Compound, Case, Theory, Remark, Result
bare Cu(111), "reaction [C4H9S]* + MoCl5 → Cl* + [C4H9S]MoCl4 at a full inhibitor layer of butanethiol (bound by BuSH → C4H9S* + ½ H2; 6.1 per nm²), less one molecule per cell,, 1.48 nm² cell", r2SCAN+rVV10, -, d(Mo–S) of the reacting pair at the TS 3.29 Å; d(Mo–Cl) of the reacting pair at the TS 2.42 Å; d(Cl–Cu) of the reacting pair at the TS 2.30 Å
a-Al2O3 with an OH site density of 7.2 sites/nm², "reaction [C8H17S]* + MoO2Cl2 → Cl* + [C8H17S]MoO2Cl at a full inhibitor layer of 1-octanethiol (bound by OctSH + OH* → C8H17S* + H2O; 4.5 per nm²), 1.11 nm² cell", r2SCAN+rVV10, one patch of a glass that a learned potential made; the slab has a lower form, d(Mo–S) of the reacting pair at the TS 2.49 Å; d(Cl–Al) of the reacting pair at the TS 3.18 Å; d(Mo–Cl) of the reacting pair at the TS 2.50 Å; d(S–Al) of the reacting pair at the TS 2.43 Å